- SnSSe (space group P3m1), sheet, 2 layers: MACE-MPA-0+D3(BJ) (machine-learned potential) energy of cleavage 0.42 J/m²